First-principles data

Crystal & System & Method & Remark & Result \\
\hline
thermal ALD of Ir on Ir(111) from Ir(C2H4)2(acac), then H2O & doses: 10 Pa for 2 s then 100 Pa for 10 s, with 5 s purges, acac: acetylacetonate & a mean-field microkinetic model on rev-vdW-DF2 (worse than guessing on published processes) & this model missed its lab check; the model has no sink for the precursor's carbon, so any that stays limits growth; self-limited growth, with solid C favoured & net Ir deposition per ALD cycle at 200 °C 1.7 atoms/nm² \\
IrSi growth on Si-terminated IrSi(011) (unit cell with b < a < c) by thermal ALD with IrCl3 dosed first and SiH3CH3 second & doses: 10 Pa for 2 s then 100 Pa for 10 s, with 5 s purges & a mean-field microkinetic model on r2SCAN+rVV10//rev-vdW-DF2 (worse than guessing on published processes) & this model missed its lab check; growth from the precursor alone may be false; some by-products' volatility is assumed; saturation is unsure, as dense layers rebuild the surface; no growth of IrSi; that may be false, as this functional puts deposition too far uphill; not yet steady & net Ir deposition per ALD cycle at 100 °C 0.016 atoms/nm²; net Si deposition per ALD cycle at 100 °C 0.00 atoms/nm² \\